Simulation summary

Within HISS, interstitial O near the interface of SiO2 on Si0.75Ge0.25(110) strained to Si (0.3 Å into the Si0.75Ge0.25 from interface 1, bonded to 2 Si at charge 0, bonded to 2 Si at charge -2) (remark: one site in one model; one charge is only metastable; its rebonding leaves an atom further out short of a bond; the same calculation in HSE06 missed its lab check) is found to have an E(0/-1) − E_V, with E_V of Si0.75Ge0.25 of 4.59 eV.